Compound & Space group & Case & Functional & Result & experiment \\
\hline
Be3NiTi4 & Im-3m, cubic & - & DFT (r2SCAN) & ρ_calc 4.45 g/cc; signed distance to the hull of all other phases (positive above) 52 meV per atom; atomization energy per atom 4.54 eV/atom; total DOS at the Fermi energy 0.29 per eV per atom & - \\
Al4Ni3O12Sm & Im-3, cubic & - & DFT (r2SCAN) & ρ_calc 5.77 g/cc; signed distance to the hull of all other phases (positive above) 42 meV per atom & - \\
AlSc2Ti & Cmcm, orthorhombic & - & DFT (r2SCAN) & ρ_calc 3.41 g/cc; signed distance to the hull of all other phases (positive above) 39 meV per atom; atomization energy per atom 4.34 eV/atom; total DOS at the Fermi energy 0.79 per eV per atom & - \\
Fe2P-type GePt2 & P-62m, hexagonal & - & DFT (r2SCAN) & ρ_calc 16.55 g/cc; signed distance to the hull of all other phases (positive above) 68 meV per atom; atomization energy per atom 5.44 eV/atom; total DOS at the Fermi energy 0.19 per eV per atom & - \\
Fe6Zn & Fmmm, orthorhombic & - & DFT (r2SCAN) & ρ_calc 7.92 g/cc; signed distance to the hull of all other phases (positive above) 8 meV per atom; atomization energy per atom 4.21 eV/atom; total DOS at the Fermi energy 0.64 per eV per atom & - \\
MgCdSi & Pm & - & DFT (r2SCAN) & ρ_calc 4.36 g/cc; signed distance to the hull of all other phases (positive above) 73 meV per atom; atomization energy per atom 2.51 eV/atom; total DOS at the Fermi energy 0.23 per eV per atom & - \\
ORh2S2 & R-3m, rhombohedral & - & r2SCAN+rVV10 & ρ_calc 6.50 g/cc; signed distance to the hull of all other phases (positive above) 108 meV per atom; atomization energy per atom 4.78 eV/atom & - \\
MgP4Pd5 & I4/mcm, tetragonal & - & r2SCAN+rVV10 & ρ_calc 7.34 g/cc; signed distance to the hull of all other phases (positive above) 49 meV per atom; atomization energy per atom 4.35 eV/atom; total DOS at the Fermi energy 0.25 per eV per atom & - \\
Ag2GaBO4 & Pmn21 & - & DFT (r2SCAN) & ρ_calc 6.65 g/cc; atomization energy per atom 4.74 eV/atom & - \\
Ir3U2Zn & P63/mmc, hexagonal & - & DFT (r2SCAN) & ρ_calc 17.73 g/cc; signed distance to the hull of all other phases (positive above) -17 meV per atom; atomization energy per atom 6.26 eV/atom; total DOS at the Fermi energy 0.96 per eV per atom & - \\
CuO6V2Zn & P1, triclinic & - & r2SCAN+U & ρ_calc 5.35 g/cc; signed distance to the hull of all other phases (positive above) 34 meV per atom & - \\
Ga2O6Ru & P321, trigonal & - & DFT (r2SCAN) & ρ_calc 6.03 g/cc; signed distance to the hull of all other phases (positive above) 81 meV per atom; atomization energy per atom 4.70 eV/atom; total DOS at the Fermi energy 0.19 per eV per atom & - \\
BO6Sn2V & P21, monoclinic & - & r2SCAN+rVV10 & ρ_calc 4.11 g/cc; signed distance to the hull of all other phases (positive above) 150 meV per atom; atomization energy per atom 5.60 eV/atom & - \\
MoRe3C2 & P-6m2 & - & DFT (r2SCAN) & ρ_calc 16.08 g/cc; signed distance to the hull of all other phases (positive above) 4 meV per atom; atomization energy per atom 7.34 eV/atom; total DOS at the Fermi energy 0.28 per eV per atom & - \\
TaNb8Ge & R-3m & - & DFT (r2SCAN) & ρ_calc 9.35 g/cc; signed distance to the hull of all other phases (positive above) 75 meV per atom; atomization energy per atom 6.41 eV/atom; total DOS at the Fermi energy 0.97 per eV per atom & - \\
vanadium dioxide(M2) & - & - & r2SCAN+U & ρ_calc 4.65 g/cc & density 4.05 g/cm³ (VO2(B)) \\
Ba2LaAg2 & Cmcm & - & DFT (r2SCAN) & ρ_calc 5.67 g/cc; signed distance to the hull of all other phases (positive above) 40 meV per atom; atomization energy per atom 2.92 eV/atom; total DOS at the Fermi energy 0.85 per eV per atom & - \\
Ga3S4 & Imm2, orthorhombic & - & r2SCAN+rVV10 & ρ_calc 3.22 g/cc; signed distance to the hull of all other phases (positive above) 76 meV per atom; atomization energy per atom 3.79 eV/atom & - \\
Al2Co3CuTi2 & Pn-3m, cubic & - & DFT (r2SCAN) & ρ_calc 6.41 g/cc; signed distance to the hull of all other phases (positive above) 34 meV per atom; atomization energy per atom 4.83 eV/atom; total DOS at the Fermi energy 0.46 per eV per atom & - \\
AlBBe & F-43m, cubic & - & DFT (r2SCAN) & ρ_calc 2.56 g/cc; atomization energy per atom 4.61 eV/atom; total DOS at the Fermi energy 0.013 per eV per atom & - \\
ordered Sn0.5Ge0.5O2 & I41/a, tetragonal & - & DFT (r2SCAN) & ρ_calc 6.83 g/cc; atomization energy per atom 4.81 eV/atom & - \\
SnC2 & P-3m1 & no spin & DFT (r2SCAN) & ρ_calc 3.80 g/cc; atomization energy per atom 6.02 eV/atom; total DOS at the Fermi energy 0.114 per eV per atom & - \\
N3VW & Pmc21, orthorhombic & - & DFT (r2SCAN) & ρ_calc 9.29 g/cc; atomization energy per atom 5.96 eV/atom; total DOS at the Fermi energy 0.077 per eV per atom & - \\
FePt2Ru & I4/mmm, tetragonal & - & DFT (r2SCAN) & ρ_calc 16.00 g/cc; atomization energy per atom 5.70 eV/atom; total DOS at the Fermi energy 0.72 per eV per atom & - \\